Computed values

- (010)-oriented Ag3SnP7 surface (P21/m, No. 11), half a plane of AgSnP termination above Ag, from the bulk band edges: r²SCAN electron affinity (EA) 3.99 eV
- Mg5TeSe4 (I-4m2), neutral Te vacancy, Te-rich: r²SCAN+rVV10 defect formation energy 3.59 eV
- (10-1)-oriented Ba2MgO3 surface (C2/c, No. 15), BaMg termination above BaO2, from the bulk band edges: r²SCAN valence band maximum below the vacuum level 3.74 eV
- SnO (P4/nmm), Cl migration by the vacancy mechanism, tetragonal, on O's site, paired with a vacancy of O, charge +1: HSE06 migration energy for two-dimensional diffusion in the (0 0 1) plane 1.34 eV, highest saddle-point energy for solute jumps 0.62 eV
- baddeleyite-type hafnium oxide, N interstitial next to a N interstitial: HSE06 (remark: the host may rearrange around N_i–N_i(-4); N_i–N_i(-4) may not be converged; N_i–N_i(-6) can rearrange into a lower defect; N_i–N_i(-6) is lower with its parts further apart; the host may rearrange around N_i–N_i(-6); N_i–N_i(-6) may not be converged) charge-state transition level (4-/6-) referenced to the VBM 4.99 eV, charge-state transition level (4-/6-) under the CBM 0.69 eV
- cubic Y2O3 (Ia-3), vacancy of O next to a vacancy of Y: r²SCAN (remark: at or just beyond a band edge in HSE06) charge-state transition level (3-/4-) referenced to the VBM 5.10 eV
- (001)-oriented AgCuPO4 surface (Pbca, No. 61), Cu termination above 2 O: r²SCAN surface energy 0.64 J/m²
- (10-1)-oriented Ca2FePtO6 surface (P21/c, No. 14), 2 O termination above O: r²SCAN surface energy 1.23 J/m²